Computed values

The reaction O-H* + SiMe3(OMe) → O-SiMe3* + MeOH (first ligand exchange) on α-cristobalite SiO2(101) with 4.9 Q3 silanols (single Si-OH) per nm² (1.63 nm² cell) was studied in r²SCAN+rVV10, where its length of the newly formed Si-O bond in the product equals 1.67 Å.